Computed values

With r2SCAN meta-GGA, we obtain for a Ga atom (neighbours O at 1.83, 1.84, 1.86 and 1.91 Å; nearest metal In at 3.02 Å; 5.27 Å from the defect) at an O vacancy holding one H (charge 0; as H on metal; the missing O was bonded to 1 In and 2 Zn; nearest metals Zn at 1.5 Å, Zn at 2.2 Å, In at 2.3 Å, Ga at 3.0 Å and Zn at 3.4 Å) in reduced-density amorphous InGaZnO₄ (ρ = 5.53 g cm⁻³) (remark: not checked against measurements; a learned potential made the glass; it may ionize in a larger cell; this method's Ga and In couplings were 30 to 70% too small in two measured radicals; the isotropic part lacks core polarization; this form is never the stable one in HSE06) an A_iso(⁶⁹Ga) of 54.2 MHz, a smallest-magnitude ⁶⁹Ga A-tensor principal value of 52.0 MHz, a principal value of A(⁶⁹Ga) with the second-largest magnitude of 52.0 MHz and a principal ⁶⁹Ga hyperfine coupling constant of largest magnitude of 58.5 MHz.